{"compound": "Hf5In", "space_group": "P4/mmm, tetragonal", "method": "PBEsol", "ρ_0 × λ (∥ c) [10⁻¹⁶ Ω m²]": 30.57}
{"compound": "ZrZnAg", "space_group": "P4/nmm, tetragonal", "method": "r²SCAN", "ρ_0 × λ (∥ c) [10⁻¹⁶ Ω m²]": 13.18}
{"compound": "TaVGe", "space_group": "I4/mmm, tetragonal", "method": "r²SCAN", "ρ_0 × λ (∥ c) [10⁻¹⁶ Ω m²]": 13.52, "relative energy E_rel (reference: P4/nmm structure) [meV per atom]": 10.15}
{"compound": "Hf2Au3Rh", "space_group": "P4mm, tetragonal", "method": "PBEsol", "ρ_0 × λ (∥ c) [10⁻¹⁶ Ω m²]": 52.68}